According to r2SCAN+rVV10, Hf(NEtMe)4 adsorbed on TiN(111), with a full layer of O in the places of the next N (non-dissociative adsorption, θ = 0.68 nm⁻²) (remark: an idealized termination; a bond of the surface opens) has a shortest adsorbate–surface N–Ti distance of 2.04 angstrom, a largest Hf-N bond length change, adsorbed minus free molecule of 0.237 angstrom, a largest C-N bond length change, adsorbed minus free molecule of 0.049 angstrom and a largest C-H bond length change, adsorbed minus free molecule of -0.010 angstrom.
At the scalar-relativistic r2SCAN level, an isolated neutral Sr–Nb atom pair (b = 0 trajectory on the lowest electronic state found, as a function of relative translational energy) (remark: not checked against measurements) shows a distance of closest approach at 1000 eV of 0.647 angstrom and a distance of closest approach at 3000 eV of 0.4638 angstrom.